Q: What does MS-B86bl give for LaYPS [#160]?
A: The calculated band gap is 0.00 eV.